| formula | space group | system | method | remark | result |
|---|---|---|---|---|---|
| gas-phase ion-pair formation e⁻ + Si(OMe)3(OPh) → Si(OMe)2(OPh)⁺ + OCH3⁻ + e⁻ | - | - | r²SCAN-D4//ωB97X-D3(BJ) | not checked against measurements | thermochemical onset at 0 K 9.89 eV |
| reaction WO(Cp)* → WO* + (Cp)* on W(110) | - | - | harmonic transition-state theory on r²SCAN+rVV10//rev-vdW-DF2 | the same calculation in rev-vdW-DF2 missed its lab check on barriers | log10(kf/s⁻¹) at 200 °C 3.7; log10(kf/s⁻¹) at 300 °C 5.2; log10(kf/s⁻¹) at 400 °C 6.2; log10 of the site-normalized backward rate constant in s⁻¹ at unit coverages, 300 °C 8.1 |
| Al3Ru2 | I4/mmm, tetragonal | vacant Al site, site of multiplicity 4 and symmetry 4mm | PBEsol + dilute-defect thermodynamics with r²SCAN vibrations | the same calculation in r2SCAN missed its lab check on diffusion in compounds; uses lower magnetic states in which it wasn't relaxed | log10 of the equilibrium defect concentration per lattice site at 400 °C in the stoichiometric crystal -16.0; lg cd at thermal equilibrium, 400 °C, +0.2 at.% Al off stoichiometry, cd per lattice site -20.5; lg cd at thermal equilibrium, 400 °C, +0.2 at.% Ru off stoichiometry, cd per lattice site -11.4 |
| HfSiO4 | I41/amd | Bi on Hf's site | r²SCAN with HSE06 band edges | this method missed its lab check | most positive stable charge state 1 e; lowest stable charge state q -1 e |
| Ir2Si-terminated MnP-type IrSi(101) / 7.3 Cl atoms per nm² / Ir2Si-terminated MnP-type IrSi(101) junction | - | listed from the bottom up, close-packed rows parallel, the two leads twinned | r²SCAN | an idealized interface | Bader charge per area on the Cl (positive = electron loss) -3.4 e/nm² |
| α-cristobalite SiO2(101) with 4.9 single silanols per nm² | - | C atom (in C4H13MoN2; bonded to 3 H and N; 2.5 Å above the adsorbate-free surface's top heavy atom; one of 2 alike) of the adsorbed product of the step O-Mo(NMe2)3* → O-MoH(NMe2)2* + MeN=CH2 (earlier: Mo(NMe2)4 binds at O-H and loses NMe2 as HNMe2), coverage 0.61 per nm² | HSE06 ΔSCF on r²SCAN+rVV10 geometries | its lab check passed, but had no case like this; not fully relaxed in its magnetic state; the product may have lower forms | EB(C 1s) (adsorbate-free surface E_vac = 0, calibrated to one experimental line) 291.54 eV |
| bare Mo(110) | - | bis(ethylcyclopentadienyl)ruthenium adsorbed on a full inhibitor layer of butanal (bound by butanal → C4H7O* + ½ H2; 5.9 per nm²), less one molecule per cell,, 1.54 nm² cell | transition-state theory on rev-vdW-DF2//r²SCAN+rVV10 | not checked against measurements; with estimated vibrations | log10 of the rate coefficient for molecular desorption in s⁻¹ at 150 °C 12.3 |
| an extra Li atom in organosilicate glass (SiCOH) with CH2 as a quarter of its bridges | - | Fermi level at mid-gap | HSE06 on r²SCAN geometries | not checked against measurements; the glass is a bond-switching model | preferred charge state 1 e |